Computed values

La2Ag2O2TeSe (P4mm) / r2SCAN meta-GGA (remark: signs depend on the cell's orientation) / piezoelectric stress coefficient (e15): 0.08 C/m² / piezoelectric stress coefficient (e31): 0.00 C/m² / piezoelectric stress coefficient (e33): 0.09 C/m²